Simulation summary

When a neutral Ag vacancy (site 3 of 5) in Ag5CuAl4 (Pm) (40-atom cell) is calculated with r2SCAN, the mean outward NN displacement Δr around the defect is -0.064 Å and the largest host-atom relaxation distance is 0.145 Å.

When the (110) facet of Sr-Ca-Au compound SrCa2Au (P4mm) (10.6 Å thick) is calculated with HSE06, the vacuum work function is 2.74 eV.

We ran r2SCAN+rVV10 on a neutral Ga antisite on the Mn site in Mn2IrCo2PtGa2 (P-4m2) (32-atom cell, chemical potentials of the pure elements) and found that its defect formation energy is 0.36 eV.

We ran HSE06 on a neutral Al antisite on the Ti site in Ti-Pt-Al compound TiPtAl (P63/mmc) (36-atom cell, chemical potentials of the pure elements) (remark: doubtful: it includes the strain energy of another functional's geometry) and found that its defect formation energy is 0.37 eV.

We ran r2SCAN on the (11-20) facet of HgGa4Sb4Te (R3m) (8.7 Å thick) and found that its calculated electronic band gap is 0.85 eV.

We ran r2SCAN on a Ga dopant on a Ge site (3-fold site) in calcium silver germanide (Ca3Ag2Ge4) (C2/m) (1 out of 12) and found that its cell length a is 10.93 Å, its unit-cell parameter b is 4.392 Å, its unit-cell edge length c is 8.656 Å, its average distance from the dopant site to its 3 nearest neighbors is 2.556 Å and its change in cell volume per atom is 0.088 %.

When the Y-Ni-In compound Y3NiIn5 (P31m) is calculated with vdW-DF3-opt2, the electronic density of states near the Fermi level (within about 0.4 eV) is 0.422 states/eV per atom.

When the (100) facet of zirconium tantalum tungsten carbide (Zr2Ta2WC5) (C2/m) (4.6 Å thick) is calculated with PBEsol, the electronic density of states near the Fermi level (within about 0.2 eV) is 0.616 states/eV per atom.